Computed values

elementary step Al(CH₂CHCH₂)(CH₃)* → Al(CH₂CHCH₂)* + CH₃* on IrAl(110) with mixed Al/Ir termination; optB88-vdW//rev-vdW-DF2 (remark: this method puts whole depositions too far uphill); reaction energy E_rxn, non-interacting separate adsorbates 0.47 eV
the reaction CH3CHCH* → CH3CCH* + H* on Si-terminated C49-TiSi2(021) (axes a < c < b); r2SCAN+rVV10//rev-vdW-DF2 (remark: not checked against measurements); reaction energy E_rxn, non-interacting separate adsorbates 0.19 eV
the reaction CH3OH* + O* → CH3O* + OH* on Ru(0001) precovered with 11.8 O per nm², 1.02 nm² cell; RPBE//rev-vdW-DF2 (remark: not checked against measurements); reaction energy E_rxn, non-interacting separate adsorbates 0.09 eV
reaction N2* → 2 N* on Si-terminated tetragonal MoSi2(112) precovered with 16.9 Si per nm², periodic surface cell of 1.24 square nanometres; r2SCAN+rVV10//rev-vdW-DF2 (remark: not checked against measurements; the surface itself rearranges; the layer rearranges into a lower form than its reference; the layer has a lower arrangement that the search missed); reaction energy E_rxn, non-interacting separate adsorbates -1.57 eV
clean (100)-oriented TiN surface, reaction Ru(tmm)(CO)3 → Ru(tmm)(CO)2* + CO* (Ru(tmm)(CO)3 = tricarbonyl(trimethylenemethane)ruthenium) at a full inhibitor layer of hexanethiol (bound by HexSH → C6H13S* + ½ H2; 5.6 per nm²), less one molecule per cell,, 1.78 nm² periodic slab model; optB88-vdW//r2SCAN+rVV10 (remark: not checked against measurements); ΔE_rxn (separated reactants → adsorbed products) 1.47 eV
amorphous SiO₂ dried to 1.4 free OH per nm², with strained Si atoms exposed, reaction AsH3 → AsH2* + H* (opening one of the surface's Si-O bonds), 1.45 nm² periodic slab model; ωB97M-V//r2SCAN+rVV10 (remark: not checked against measurements; one patch of a glass that a learned potential made; the slab has a lower form); ΔE_rxn (separated reactants → adsorbed products) -0.69 eV
reaction TiCpCl2* + AlH3Cl* → TiHCpCl2* + AlH2Cl* on Al-terminated γ-TiAl(110); r2SCAN+rVV10//rev-vdW-DF2 (remark: this method puts whole depositions too far uphill; the energy of spin polarization is rev-vdW-DF2's; a bond is so stretched that an adsorbate may be little more than its pieces; the slab's lower magnetic state isn't used); reaction energy E_rxn, non-interacting separate adsorbates -0.06 eV
a-HfO₂ slab with 6.7 surface OH per nm², reaction O-[C4H12NSi]* + HfCl4 → O-HfCl3* + [C4H12NSi]Cl at a full inhibitor layer of bis(dimethylamino)dimethylsilane (bound by SiMe2(NMe2)2 + H* → SiC4H12N* + C2H7N; 1.7 per nm²), less one molecule per cell,, 1.19 nm² periodic slab model; rev-vdW-DF2//r2SCAN+rVV10 (remark: not checked against measurements; one patch of a glass that a learned potential made; other bonds change too); ΔE_rxn (separated reactants → adsorbed products) -0.52 eV; reaction energy including product desorption, relative to the separated reactants -0.01 eV
surface decomposition of SiCl₂F₂* to SiClF₂* + Cl* on the Si termination of NiSi₂(111); RPBE//rev-vdW-DF2 (remark: not checked against measurements); reaction energy E_rxn, non-interacting separate adsorbates -0.69 eV
AlN(0001), with NH2 on three in four of the top Al atoms and NH3 on the rest, reaction MoCl5 → MoCl4(NH)* + Cl* (in which its Mo-Cl bond parts, with what it took from the surface in brackets), 1.00 nm² cell; r2SCAN+rVV10 (remark: not checked against measurements; other bonds change too; the polar slab has an unscreened field); energy change from isolated reactants to adsorbed products, surface annealed -2.83 eV
a-Al₂O₃ slab with 7.2 surface OH per nm², reaction O-H* + MoCp2H2 → O-MoH2(C5H5)* + CpH (MoCp2H2 = bis(cyclopentadienyl)dihydridomolybdenum) at a full inhibitor layer of acetylacetone (enol) (bound by Hacac + OH* → C5H7O2* + H2O; 3.6 per nm²), less one molecule per cell,, 1.11 nm² periodic slab model; rev-vdW-DF2//r2SCAN+rVV10 (remark: not checked against measurements; one patch of a glass that a learned potential made; the slab has a lower form); ΔE_rxn (separated reactants → adsorbed products) 2.06 eV
*CHC(O)CHC(C)O → *CC(O)CHC(C)O + *H over Mo(111); r2SCAN+rVV10//rev-vdW-DF2 (remark: not checked against measurements); reaction energy E_rxn, non-interacting separate adsorbates 0.07 eV